GGA-PBEsol predicts that a neutral B monovacancy in orthorhombic W₃B (space group Cmcm) (24-atom host supercell, B-rich regime) has a formation energy of 2.64 eV.
r²SCAN predicts that a neutral Cu monovacancy in rhombohedral AuCu₂Sn₃ (space group R3̄c) (vs. pure elements, 24 atoms/cell) has a formation energy of 0.36 eV.
HSE gives a neutral P-on-Al antisite (site 1 of 2) in In3GaAl2P6 (space group Pm) (24-atom cell, from the pure elements) (remark: doubtful: it includes the strain energy of another functional's geometry) a formation energy of 3.57 eV.
HSE predicts that a neutral H interstitial in tetragonal Ta₃W₂ (space group I4/mmm) (25-atom host supercell, W-rich regime) (remark: doubtful: it includes the strain energy of another functional's geometry) has a formation energy of -0.53 eV.
SOGGA gives a neutral Sb-on-Ga antisite (4-fold site) in Sr2Pt4Ga3Sb (space group P-4m2) (30-atom cell, from the pure elements) (remark: doubtful: it includes the strain energy of another functional's geometry) a formation energy of 0.29 eV.
GGA-PBEsol gives a neutral H interstitial in rhombohedral Ti₄NbMo₃C₄ (space group R3m) (vs. pure elements, 24 atoms/cell) a formation energy of -0.90 eV.
r²SCAN gives a neutral Sc monovacancy (site 3 of 4) in tetragonal ordered Sc₀.₆₂₅Al₀.₃₇₅N (space group P4mm) (vs. pure elements, 32 atoms/cell) a formation energy of 9.80 eV.
r²SCAN predicts that a neutral O interstitial in trigonal Mo₃VS₆Se₂ (space group P3m1) (vs. pure elements, 36 atoms/cell) (remark: doubtful: it includes the strain energy of another functional's geometry) has a formation energy of -0.55 eV.
r²SCAN gives a neutral C monovacancy (next to 2 Mo and 4 Ta) in monoclinic Ta₂Mo₄C₃ (space group C2/m) (vs. pure elements, 27 atoms/cell) a formation energy of 2.21 eV.
PET-OMAD-S (machine-learned potential) predicts that a neutral Zn antisite on the Mg site (next to 1 Au, 3 Mg and 12 Zn) in monoclinic Mg₃AuZn₈ (space group Cm) (vs. pure elements, 36 atoms/cell) has a formation energy of 0.57 eV.
SevenNet-l3i5 (machine-learned potential) gives a neutral Cd vacancy (site 2 of 3) in Cd3Hg3S5Te (space group P3m1) (36-atom cell, from the pure elements) a formation energy of 2.86 eV.
r²SCAN predicts that a neutral Cd monovacancy (site 4 of 4) in orthorhombic Cd₄Hg₂S₃Se₃ (space group Pmm2) (vs. pure elements, 24 atoms/cell) has a formation energy of 4.23 eV.
r²SCAN predicts that a neutral O monovacancy (site 2 of 6) in triclinic In₂GaAlO₆ (space group P1) (vs. pure elements, 30 atoms/cell) has a formation energy of 4.09 eV.
HSE gives a neutral Sn antisite on the Nb site (14-fold site) in trigonal Nb₆FeSn₂ (space group P31m) (vs. pure elements, 27 atoms/cell) (remark: doubtful: it includes the strain energy of another functional's geometry) a formation energy of 0.40 eV.
r²SCAN gives a neutral Ge monovacancy (site 2 of 5) in rhombohedral ordered Sn₀.₁Si₀.₄Ge₀.₅ (space group R3m) (vs. pure elements, 30 atoms/cell) a formation energy of 3.02 eV.
HSE gives a neutral Si monovacancy (site 1 of 3) in rhombohedral Ti₄Pt₄GeSi₃ (space group R3m) (vs. pure elements, 36 atoms/cell) (remark: doubtful: it includes the strain energy of another functional's geometry) a formation energy of 4.73 eV.
r²SCAN gives neutral interstitial Hf in tetragonal Hf₃Si₂ (space group P4/mbm) (30-atom host supercell, Hf-rich regime) (remark: doubtful) a formation energy of 6.00 eV.
r²SCAN predicts that a neutral Al antisite on the Nb site in rhombohedral Nb₂V₃Al (space group R3̄m) (vs. pure elements, 24 atoms/cell) has a formation energy of 0.36 eV.
GGA-PBEsol gives a neutral Ga monovacancy (site 2 of 3) in orthorhombic Co₆Ga₅Al (space group Cmmm) (vs. pure elements, 36 atoms/cell) a formation energy of 1.97 eV.
BEEF-vdW gives a neutral Sb monovacancy (4-fold site) in tetragonal Ca₂Rh₄InSb₃ (space group P4̄m2) (vs. pure elements, 30 atoms/cell) (remark: doubtful: it includes the strain energy of another functional's geometry) a formation energy of 1.81 eV.
r2SCAN+D3(BJ) predicts that a neutral Cl vacancy (1-fold site) in OsCl4 (space group Cmmm) (30-atom cell, Os-rich) has a formation energy of 1.56 eV.
r²SCAN gives a neutral Se monovacancy (site 1 of 2) in orthorhombic LiAlSe₂ (space group Pna2₁) (vs. pure elements, 32 atoms/cell) a formation energy of 3.68 eV.
BEEF-vdW gives a neutral La monovacancy (next to 1 La, 12 Rh and 3 Sr) in rhombohedral SrLa₃Rh₈ (space group R3m) (vs. pure elements, 36 atoms/cell) (remark: doubtful: it includes the strain energy of another functional's geometry) a formation energy of 2.89 eV.
vdW-DF2 gives a neutral Pd monovacancy (site 3 of 3) in tetragonal Ba₂SrPd₄Sn₃ (space group P4̄m2) (vs. pure elements, 30 atoms/cell) (remark: doubtful: it includes the strain energy of another functional's geometry) a formation energy of 0.77 eV.
GGA-PBEsol predicts that a neutral Ga-on-As antisite (site 3 of 3) in Ga4Al2As3Sb3 (space group P3m1) (36-atom cell, from the pure elements) (remark: doubtful) has a formation energy of 2.13 eV.
SCAN predicts that a neutral Ge-on-Si antisite (next to 2 Ge and 2 Sn) in SnGe4Si (space group P1) (24-atom cell, from the pure elements) (remark: doubtful: it includes the strain energy of another functional's geometry) has a formation energy of -0.15 eV.
TPSS gives neutral interstitial In in trigonal In₅AlAs₅Sb (space group P3m1) (vs. pure elements, 36 atoms/cell) (remark: doubtful: it includes the strain energy of another functional's geometry) a formation energy of 2.15 eV.
r²SCAN gives a neutral Ag antisite on the Sn site in tetragonal BaAgSn (space group P4/nmm) (vs. pure elements, 24 atoms/cell) a formation energy of 0.77 eV.
GGA-PBEsol predicts that a neutral Ti vacancy in TiP2S6 (space group R3) (36-atom cell, from the pure elements) (remark: doubtful: it includes the strain energy of another functional's geometry) has a formation energy of 8.17 eV.
PBEsol+D3(BJ) predicts that a neutral As monovacancy in tetragonal SrBe₂PAs (space group I4mm) (vs. pure elements, 25 atoms/cell) (remark: doubtful: it includes the strain energy of another functional's geometry) has a formation energy of 3.15 eV.
HSE predicts that a neutral Rh vacancy (14-fold site) in Rh3CuAl2 (space group P4/mmm) (24-atom cell, from the pure elements) (remark: doubtful: it includes the strain energy of another functional's geometry) has a formation energy of 2.46 eV.
HSE predicts that a neutral Ga antisite on the Pt site (11-fold site) in tetragonal Pt₅GaP (space group P4/mmm) (vs. pure elements, 28 atoms/cell) (remark: doubtful: it includes the strain energy of another functional's geometry) has a formation energy of 1.00 eV.